According to r2SCAN meta-GGA, glassy Fe70P11B10Si9 (remark: a learned potential made the glass) has a density of 6.870 g/cm³, a mean coordination of 11.9, a mean bond length of 2.503 Å and a formation energy of -0.0957 eV/atom.

At the r2SCAN+rVV10 level, Sn0.42In0.31Ga0.27O1.71 glass (remark: a learned potential made the glass) shows a density of 6.395 g/cm³, a Young's modulus of 124 GPa, a mean coordination of the cations of 5.50, a mean bond length of 2.060 Å and a formation energy of -1.83 eV/atom.

According to r2SCAN with HSE06's shift, Hf0.53Zr0.47OxNy glass (N/(N+O) = 0.25) (remark: a learned potential made the glass) has a calculated Tauc gap of 3.59 eV and a refractive index at 633 nm of 2.361.

According to r2SCAN with HSE06's shift, Se71As29 glass (remark: a learned potential made the glass; this method failed a lab check: Tauc gap, between like materials) has a calculated Tauc gap of 1.55 eV.